First-principles data

[r2SCAN+D3(BJ)-ATM] hexagonal Zr2Se (P63/mmc, hexagonal), Cl-on-Se substitution (Cl_Se), 1 out of 8: substitution energy E_sub = 0.83 eV